BEEF-vdW run on Sr3PCl3 (#221) finished: volume = 32 Å³ per atom
HSE06 run on SnCdPbMgTe4 (#10) finished: volume = 30 Å³ per atom
DSH run on YMg2SbO6 (#148) finished: computed smallest direct gap = 7.476 eV
MACE-MPA-0 (machine-learned potential) run on HfZrN2O (I4mm) finished: bulk modulus = 128 GPa
r2SCAN+SOC run on W2TaTi2N5 (#156) (remark: doubtful: it includes the strain energy of another functional's geometry) finished: energy of formation = -1.0 eV per atom
r2SCAN+D4 run on Zn2CdMgO4 (#111) (remark: doubtful) finished: mean electronic relative permittivity = 4.200, long-wavelength refractive index (mean over directions) = 2.049
r2SCAN run on HfScLuC2 (#44) finished: volume = 16 Å³ per atom
HSE06 run on Pb2HgZnS4 (P3m1) (remark: without LO-TO splitting) finished: top optical phonon = 300 cm⁻¹
r2SCAN+D3(BJ)+SOC run on BiCdLiF6 (#143) finished: mean electron mass = 1.81 electron masses
r2SCAN run on Ga4P2AsSb (P3m1), +1% uniaxial strain along [1-100] finished: lowest optical phonon at the zone centre (negative if imaginary) = 44.27 cm⁻¹
r2SCAN+rVV10 run on ZnTi2N (#194), +2.4% uniaxial strain along [1-100], other dimensions held finished: density of states within about 0.2 eV of the Fermi level = 0.460 states/eV per atom, energy relative to the unstrained cell = 6.969 meV/atom, uniaxial stress, positive in tension = 7.308 GPa
HSE12s run on GaCuNi (#38) (remark: doubtful: the k-mesh, or the interpolation on it, may be too coarse) finished: density of states within about 0.2 eV of the Fermi level = 0.315 states/eV per atom